Computed values

cotunnite-type calcium fluoride
functional: r²SCAN
Debye temperature from elastic constants: 464.4 K
measured: CaF2 (phase not stated): Debye temperature 474 K (17 to 328 K, calorimetric, mean value fitted over temperature range)